Calculated properties

Compound, Space group, Theory, Remark, me* [mₑ]
RbAg2PS4, "I-42m, no. 121", DFT-r2SCAN, -, 0.26
CaSr2BaSeS3, "Pm, no. 6", AM05, doubtful, 0.41
Mg6TiO8, Fm-3m, TASK, doubtful, 3.63
sodium metaborate (NaBO2), "Cc, no. 9", DFT-PBEsol, -, 0.60
NbAlMg2O6, "R3, no. 146", DFT-HSE06, doubtful, 3.21
GaSc2AlN4, Pmmm, DFT (LDA), doubtful: the gap is so narrow that the bands may be inverted, 0.25
Sr2AsCl, R-3m, HSE12, -, 0.30
PtTiO4, "I41md, no. 109", SG4, -, 0.94
LuCuO2, P63/mmc, HLE16, -, 0.67
ordered ZnSe0.25Te0.75, "I-42m, no. 121", HLE16, -, 0.16
Zn2CdMg3O6, "P3m1, no. 156", DFT-r2SCAN, -, 0.37
Pb2SrBa3S8, "C2, no. 5", DFT-r2SCAN, -, 0.77
ordered AlAs0.4Sb0.6, "I-4m2, no. 119", DFT-PBEsol, -, 0.38
CsRbZn2P2, P-3m1, DFT-PBEsol, -, 0.36
Bi3SbTe4I4, "P3m1, no. 156", MS1, -, 0.44
PdNaCsH2, "R3m, no. 160", DFT-r2SCAN, -, 0.79